{"compound": "monoclinic HfO₂", "space_group": "P2₁/c", "system": "S–Sc defect pair (SO–ScHf), charge -1, on the O site with 3 Hf at 2.04 to 2.14 Å, atom: Hf with 6 O at 2.10 to 2.20 Å and 1 S at 2.37 Å, 2.4 Å from the defect", "method": "PBEsol ΔSCF on r2SCAN geometries", "remark": "such values missed their lab check, which had only other elements; the frozen core may make Hf's shifts 10 to 20% too large", "Hf 4f binding energy shift with respect to the pristine bulk [eV]": -0.44}